tetragonal Al₂BeTe₄ (space group #82) by r2SCAN+rVV10 -> theoretical lowest direct bandgap 2.09 eV
rhombohedral F₆NaP (space group #166) by HSE06 hybrid DFT -> theoretical lowest direct bandgap 9.59 eV
orthorhombic CsHNb₂O₅ (space group #33) by HSE06 hybrid DFT -> theoretical lowest direct bandgap 3.57 eV
orthorhombic Au₂LiPS₄ (space group #23) by HSE06 hybrid DFT -> theoretical lowest direct bandgap 1.99 eV